LDA run on Mg-Au-Cu-Al compound Mg4AuCu2Al (#12) finished: mean density of states in a window of roughly ±0.4 eV centred on E_F = 0.292 states/eV per atom
rev-vdW-DF2 run on barium magnesium tin antimonide Ba2Mg4Sn3Sb (#115), Bi_Sb defect, 1 in every 4 substituted (remark: doubtful) finished: mean density of states in a window of roughly ±0.4 eV centred on E_F = 0.231 states/eV per atom
PBEsol run on palladium nickel telluride Pd9Ni2Te (#123), neutral Pd_Ni defect, supercell size: 24 atoms finished: mean density of states in a window of roughly ±0.4 eV centred on E_F = 1.297 states/eV per atom, spin polarization near E_F = -25.08 %, maximum atom-resolved spin moment = 0.791 μ_B
PBEsol run on A15 Ta3Au, Fe_Ta defect, 1 in every 24 substituted finished: mean density of states in a window of roughly ±0.4 eV centred on E_F = 1.062 states/eV per atom, spin polarization near E_F = -4.05 %, net magnetic moment of the simulation cell (spin only) = 1.081 μ_B, maximum atom-resolved spin moment = 1.399 μ_B
r2SCAN run on W-Pd compound WPd7 (#139), Cu_Pd defect (next to 8 Pd and 4 W), 14.3% Cu substitution finished: mean density of states in a window of roughly ±0.4 eV centred on E_F = 0.876 states/eV per atom
rMS-RPBEl run on Mg5Pt6Al (Immm) finished: mean density of states in a window of roughly ±0.4 eV centred on E_F = 0.223 states/eV per atom
HSE06 run on yttrium gold silicide Y2Au2Si3 (#11), neutral V_Si defect (6-fold site), supercell size: 28 atoms finished: mean density of states in a window of roughly ±0.4 eV centred on E_F = 0.247 states/eV per atom
PBEsol run on CuSO4 (#112), neutral O_i defect, supercell size: 24 atoms (remark: doubtful) finished: mean density of states in a window of roughly ±0.4 eV centred on E_F = 0.220 states/eV per atom, spin polarization near E_F = -29.06 %, net magnetic moment of the simulation cell (spin only) = 3.999 μ_B
r2SCAN run on Sr-Pt-Zn compound Sr3Pt7Zn2 (#12), Ni_Zn defect, 1 in every 6 substituted finished: mean density of states in a window of roughly ±0.4 eV centred on E_F = 0.493 states/eV per atom
PBEsol run on Cu3FeS4 (I-42m) finished: mean density of states in a window of roughly ±0.4 eV centred on E_F = 0.619 states/eV per atom, spin polarization near E_F = 16.54 %, maximum atom-resolved spin moment = 2.353 μ_B
HISS run on NbW3S7Te (#156), N_S defect (site 4 of 7), 1 in every 21 substituted finished: mean density of states in a window of roughly ±0.4 eV centred on E_F = 0.246 states/eV per atom
BEEF-vdW run on scandium selenide Sc5Se4 (#87), P_Se defect, 1 in every 12 substituted finished: mean density of states in a window of roughly ±0.4 eV centred on E_F = 0.850 states/eV per atom
HSE06 run on Ba-Pd-Ag-Zn compound BaPdAgZn (#160) finished: mean density of states in a window of roughly ±0.4 eV centred on E_F = 0.346 states/eV per atom
optPBE-vdW run on chromium nickel phosphide CrNiP (#62) (remark: not the ground state) finished: mean density of states in a window of roughly ±0.4 eV centred on E_F = 0.922 states/eV per atom, spin polarization near E_F = 12.77 %, maximum atom-resolved spin moment = 1.244 μ_B
BEEF-vdW run on Ti-Fe-Co-Au compound Ti2Fe2Co7Au (#6), far configuration (remark: doubtful) finished: mean density of states in a window of roughly ±0.4 eV centred on E_F = 1.200 states/eV per atom, spin polarization near E_F = -63.14 %, net magnetic moment of the simulation cell (spin only) = 27.61 μ_B, maximum atom-resolved spin moment = 2.842 μ_B
vdW-DF3-opt2 run on BaPt4Ge12 (Im-3), Al substituting for Ge, 8.33% Al finished: mean density of states in a window of roughly ±0.4 eV centred on E_F = 0.452 states/eV per atom
PBEsol run on Pd-Al compound Pd5Al3 (#55), Pt_Pd defect (next to 5 Al and 7 Pd), 1 in every 20 substituted finished: mean density of states in a window of roughly ±0.4 eV centred on E_F = 0.326 states/eV per atom
r2SCAN run on Y-Pt-Zn compound YPt2Zn (#123), neutral Pt_Zn defect, supercell size: 32 atoms finished: mean density of states in a window of roughly ±0.4 eV centred on E_F = 0.240 states/eV per atom
PBEsol run on Ni-Ag-Al compound NiAgAl2 (#123), Co_Ni defect, 1 in every 8 substituted (remark: doubtful) finished: mean density of states in a window of roughly ±0.4 eV centred on E_F = 0.311 states/eV per atom
r2SCAN+SOC run on Mg-Au-Zn compound Mg4AuZn3 (#166), Pd_Au defect, 1 in every 4 substituted finished: mean density of states in a window of roughly ±0.4 eV centred on E_F = 0.286 states/eV per atom
vdW-DF3-opt1 run on barium scandium palladium antimonide Ba2ScPd4Sb3 (#115), neutral V_Ba defect, supercell size: 30 atoms finished: mean density of states in a window of roughly ±0.4 eV centred on E_F = 0.590 states/eV per atom
GAM run on Fe-Cr-Mo-Mn compound Fe6Cr2MoMn3 (#71) (remark: doubtful) finished: mean density of states in a window of roughly ±0.4 eV centred on E_F = 0.983 states/eV per atom, spin polarization near E_F = 10.35 %, maximum atom-resolved spin moment = 2.769 μ_B
PBEsol run on Si3GeSn2 (#156), neutral V_Si defect (site 6 of 6), supercell size: 36 atoms (remark: doubtful: a label or description may not fit the structure that was computed) finished: mean density of states in a window of roughly ±0.4 eV centred on E_F = 0.238 states/eV per atom
HSE06 run on CuSbSnS4 (#74), neutral H_i defect, supercell size: 28 atoms finished: mean density of states in a window of roughly ±0.4 eV centred on E_F = 0.125 states/eV per atom